rhombohedral Ta2PdC (R-3m), neutral vacancy on the Ta sublattice, 28-atom supercell by r²SCAN+SOC -> electronic density of states near the Fermi level (within about 0.4 eV) 0.490 states/eV per atom
tetragonal Mg3NbIr4 (P4/mmm), Sn-for-Mg substitution (site 3 of 3), 1 of 12 replaced by DFT-PBEsol -> electronic density of states near the Fermi level (within about 0.4 eV) 0.197 states/eV per atom
HfZrCS (R3m), neutral C vacancy, 28-atom cell by hybrid DFT (HSE06) -> electronic density of states near the Fermi level (within about 0.4 eV) 0.272 states/eV per atom
monoclinic Hf4Zr3N7 (C2/m), neutral vacancy on the N sublattice (site 2 of 4), 42-atom supercell by N12 -> electronic density of states near the Fermi level (within about 0.4 eV) 0.343 states/eV per atom
TaNbGa (Fmm2) by DFT-PBEsol -> electronic density of states near the Fermi level (within about 0.4 eV) 0.825 states/eV per atom, energy of mixing ΔE_mix (reference states: Nb2Ga and Ta2Ga, both in space group I4/mmm) 0.067 meV/atom
tetragonal TiNb2Sb (P4_2/mmc), neutral vacancy on the Nb sublattice, 32-atom supercell by hybrid DFT (HSE06) -> electronic density of states near the Fermi level (within about 0.4 eV) 0.748 states/eV per atom
TiAu8 (I4/mmm) by DFT-PBEsol -> electronic density of states near the Fermi level (within about 0.4 eV) 0.694 states/eV per atom
tetragonal Cu5Al11 (P4mm), Cd-for-Al substitution (site 7 of 7), 9.09% Cd doping by hybrid DFT (HSE06) -> electronic density of states near the Fermi level (within about 0.4 eV) 0.285 states/eV per atom
trigonal HfPt4Se10 (P-3m1) by r²SCAN+D3(BJ) -> electronic density of states near the Fermi level (within about 0.4 eV) 0.161 states/eV per atom
Ta3NbV2C6 (P4mm), neutral C vacancy (next to 1 Nb and 5 Ta), 48-atom cell by hybrid DFT (HSE06) -> electronic density of states near the Fermi level (within about 0.4 eV) 0.339 states/eV per atom
trigonal NbWTe4 (P-3m1) by vdW-DF-cx -> electronic density of states near the Fermi level (within about 0.4 eV) 0.469 states/eV per atom
tetragonal La3SnO2 (I4/mmm), H-for-O substitution, 1 of 10 replaced by r²SCAN+D3(BJ) -> electronic density of states near the Fermi level (within about 0.4 eV) 0.454 states/eV per atom
hexagonal Mg4In3 (P6_3/m) by DFT (LDA) -> electronic density of states near the Fermi level (within about 0.4 eV) 0.399 states/eV per atom
ZrVPt6 (P4/mmm), neutral Zr vacancy, 32-atom cell by DFT (r2SCAN) -> electronic density of states near the Fermi level (within about 0.4 eV) 0.712 states/eV per atom, spin polarisation near the Fermi level 32.49 %, maximum local spin moment 1.562 μB
hexagonal Fe2B3 (P6_3/mmc) by TM -> electronic density of states near the Fermi level (within about 0.4 eV) 0.369 states/eV per atom
L12 Ni3Ge, Sn-for-Ge substitution, 1 of 8 replaced by hybrid DFT (HSE06) -> electronic density of states near the Fermi level (within about 0.4 eV) 0.455 states/eV per atom
Mg6YAg4 (P-6m2), neutral Mg vacancy (13-fold site), 33-atom cell by DFT-PBEsol -> electronic density of states near the Fermi level (within about 0.4 eV) 0.443 states/eV per atom
YZn2Ga2 (I4/mmm), La substituting for Y, 20% La by hybrid DFT (HSE06) (remark: doubtful: differences from other cells or methods may come from unequal k-meshes, smearings or other settings) -> electronic density of states near the Fermi level (within about 0.4 eV) 0.229 states/eV per atom
CdZnPb2As4 (I-4) by DFT-PBEsol -> electronic density of states near the Fermi level (within about 0.4 eV) 0.136 states/eV per atom
ScAlGe (P4/nmm), Ta substituting for Sc, 1 in 8 by DFT-PBEsol -> electronic density of states near the Fermi level (within about 0.4 eV) 0.449 states/eV per atom
CaCu3Ir4O12 (Im-3), Au substituting for Cu, 1 in 6 by PBEsol+U -> electronic density of states near the Fermi level (within about 0.4 eV) 0.664 states/eV per atom
B2 PdAl, Au-for-Pd substitution, 1 of 16 replaced by MS0 -> electronic density of states near the Fermi level (within about 0.4 eV) 0.319 states/eV per atom
rhombohedral SnGe5Si8 (R3m), neutral interstitial H, 42-atom supercell by GFN1-xTB (tight binding) -> electronic density of states near the Fermi level (within about 0.4 eV) 0.162 states/eV per atom
tetragonal V3B2 (P4/mbm), Sb-for-vanadium substitution (12-fold site), 1 of 18 replaced by DFT (r2SCAN) -> electronic density of states near the Fermi level (within about 0.4 eV) 0.360 states/eV per atom